Simulation summary

* MoN (P6_3/mmc, no. 194): phonons alone in r²SCAN, at 300 K electron mean free path at 300 K 4.5 nm
* Ti2CO (R-3m, no. 166): phonons alone in PBEsol, at 300 K electron mean free path at 300 K 6.6 nm
* KCu10Se2 (P4/mmm, no. 123): phonons alone in PBEsol, at 300 K electron mean free path at 300 K 12.7 nm
* CrB-type YGe: phonons alone in PBEsol, at 300 K electron mean free path at 300 K 8.0 nm
* Rh2CdIn (Fm-3m): phonons alone in PBEsol, at 300 K electron mean free path at 300 K 43.5 nm
* LuY2Al (P4/mmm, no. 123): phonons alone in PBEsol, at 300 K electron mean free path at 300 K 3.2 nm
* PaBC (Cmcm, no. 63): phonons alone in PBEsol, at 300 K electron mean free path at 300 K 12.7 nm
* Ca3N (P-3m1, no. 164): phonons alone in PBEsol, at 300 K electron mean free path at 300 K 31.7 nm
* half-Heusler MgNiBi (F-43m, no. 216): phonons alone in PBEsol, at 300 K electron mean free path at 300 K 11.8 nm
* BaPdSb2 (Cmcm, no. 63): phonons alone in PBEsol, at 300 K electron mean free path at 300 K 8.6 nm
* Ti2W3Tc (P4/mmm, no. 123): phonons alone in PBEsol, at 300 K electron mean free path at 300 K 11.1 nm
* RaPtSb (P-6m2, no. 187): phonons alone in PBEsol, at 300 K electron mean free path at 300 K 3.4 nm
* LiNiAlSi (F-43m, no. 216): phonons alone in PBEsol, at 300 K electron mean free path at 300 K 14.5 nm
* CaHg2 (P6/mmm): phonons alone in PBEsol, at 300 K electron mean free path at 300 K 6.1 nm
* Zr6RuSb2 (P-62m, no. 189): phonons alone in r²SCAN, at 300 K electron mean free path at 300 K 1.7 nm
* merenskyite (PdTe2): phonons alone in PBEsol, at 300 K electron mean free path at 300 K 8.3 nm
* PdCu2Zn (P4/mmm): phonons alone in PBEsol, at 300 K electron mean free path at 300 K 31.6 nm
* Hf3Te2 (I4/mmm, no. 139): phonons alone in PBEsol, at 300 K electron mean free path at 300 K 4.9 nm
* BaCuGe (P6_3/mmc, no. 194): phonons alone in PBEsol, at 300 K electron mean free path at 300 K 4.2 nm
* VSiAs (P4/nmm, no. 129): phonons alone in PBEsol, at 300 K electron mean free path at 300 K 17.0 nm
* Heusler Ni2TiIn: phonons alone in r²SCAN, at 300 K electron mean free path at 300 K 2.2 nm
* Sc2HfN (P6_3/mmc, no. 194): phonons alone in PBEsol, at 300 K electron mean free path at 300 K 1.7 nm
* Pd5HgSe (P4/mmm, no. 123): phonons alone in PBEsol, at 300 K electron mean free path at 300 K 16.3 nm
* ordered PdCd0.5Zn0.5 (P4/mmm, no. 123): phonons alone in PBEsol, at 300 K electron mean free path at 300 K 28.1 nm